Computed values

We ran DFT-r2SCAN on BaCd2O3 in Pmmn and found that its density is 7.07 g cm⁻³, its energy above the lowest-energy combination of other phases is 18 meV atom⁻¹ and its cohesive energy is 3.89 eV atom⁻¹.
We ran DFT-HSE06 on Bi2Ge7Te10 in #166 and found that its computed smallest direct gap is 0.67 eV.
When La2IrSi2 in #55 is calculated with DFT-PBE, the volume per atom is 21.3 Å³/atom.
When Ag3I2Br in #164 is calculated with r2SCAN+rVV10, the density is 6.88 g cm⁻³, the energy above the lowest-energy combination of other phases is 13 meV atom⁻¹ and the cohesive energy is 2.63 eV atom⁻¹.
When MgInSe2 in #82 is calculated with DFT-r2SCAN, the r2SCAN high-frequency relative permittivity is 6.62.
We ran DFT-PBE on antifluorite K2S and found that its computed band gap is 2.32 eV.
We ran DFT-r2SCAN on Ti3Cu in #221 and found that its site magnetic moment (max.) is 0.35 μ_B, its μ_0M_s is 0.27 T, its modulus of the electron spin polarization P(E_F) is 35 % and its energy of the lowest non-ferromagnetic order relative to the ferromagnetic state is 4.7 meV per magnetic atom.
We ran DFT-r2SCAN on TlGaTe2 in #62 and found that its magnetic moment is 0.00 μB/atom.